Calculated properties

We ran scalar-relativistic r²SCAN on a single gas-phase pair of neutral K and I atoms (lowest-lying state found, unrestricted orbitals) and found that its net number of unpaired spins (1.3 Å apart) is 2, its net number of unpaired spins (1.4 Å apart) is 0.00, its net number of unpaired spins (1.5 Å apart) is 0.00, its net number of unpaired spins (1.6 Å apart) is 0.00, its net number of unpaired spins (1.8 Å apart) is 0.00 and its net number of unpaired spins (2 Å apart) is 0.00. When the etch step (*O)SiF3 + H2O(g) → *OH + SiF3(OH)(g) (H2O breaking the last Si-O back bond; once the site has reacted with 2 HF) on α-cristobalite SiO2(101) with a surface fluorine density of 4.9 nm⁻² (in-plane cell area of 1.63 nm²) is calculated with rev-vdW-DF2//r²SCAN+rVV10 (remark: not checked against measurements), the adsorption energy before reaction (negative if bound) is -0.52 eV, the reaction energy (from the separated reactants to the separated products) is 0.18 eV, the reaction energy (from the separated reactants to the separated products, at the best site found) is 0.12 eV, the reaction energy (from the separated reactants to the adsorbed products, before desorption) is -0.38 eV and the desorption energy of the gaseous product is 0.55 eV. We ran scalar-relativistic LDA on a single gas-phase pair of neutral Li and I atoms (lowest state found, head-on (180° c.m. scattering), c.m. energies) (remark: not checked against measurements) and found that its distance of closest approach (at 1 eV) is 1.595 Å, its distance of closest approach (at 3 eV) is 1.512 Å, its distance of closest approach (at 10 eV) is 1.324 Å, its distance of closest approach (at 30 eV) is 1.058 Å, its distance of closest approach (at 100 eV) is 0.768 Å and its distance of closest approach (at 300 eV) is 0.545 Å. We ran rev-vdW-DF2 with HSE06 band edges on La at the Be position (La_Be) in wurtzite beryllium monoxide (μi = μi(pure element) for every species) (remark: not checked against measurements) and found that its formation energy with Fermi level in mid gap is 6.12 eV and its most stable charge with Fermi level in mid gap is 1 e. When gaseous GaMe(OEt) (name: ethoxo(methyl)gallium) is calculated with ωB97X-D3(BJ), the zero-point energy is 2.875 eV. We ran r²SCAN on an O atom (bonded to 1 In and 2 Zn; to 2 In and 1 Zn without the defect; 2.15 Å from the defect) at an O vacancy (charge +2; the missing O was bonded to 2 In and 1 Zn; nearest metals Zn at 2.0 Å, In at 2.5 Å, In at 2.6 Å, Zn at 2.8 Å and Zn at 3.0 Å) in a-InGaZnO4 cooled at a rate of 270 × 10¹² K/s (remark: such values missed their lab check; a learned potential made the glass; includes a lasting rearrangement of the glass) and found that its quadrupole coupling C_Q of ¹⁷O is 6.18 MHz and its field-gradient asymmetry η is 0.04. We ran a mean-field microkinetic model on r²SCAN+rVV10//rev-vdW-DF2 (worse than guessing on published processes) on Mo thermal ALD on Mo(110) (precursor: Mo(C5H5)2H2, reactant: CH3CH(CH3)OH) (doses: 10 Pa for 2 s then 100 Pa for 10 s, with 5 s purges) (remark: this model missed its lab check; the model has no sink for the precursor's carbon, so any that stays limits growth; no growth of Mo, with solid C favoured; that may be false, as this functional puts deposition too far uphill) and found that its net Mo growth per cycle (100 °C) is 0.00 atoms/nm², its net Mo growth per cycle (200 °C) is 0.00 atoms/nm², its net Mo growth per cycle (300 °C) is 0.00 atoms/nm² and its net Mo growth per cycle (400 °C) is 0.00 atoms/nm². We ran r²SCAN+rVV10 on the reaction iPrOH → OiPr* + H* (by O-H scission; iPrOH = isopropanol) on bare Ru(0001) surface (supercell area of 1.01 nm²) (remark: not checked against measurements) and found that its reaction energy (from the separated reactants to the adsorbed products) is -1.96 eV.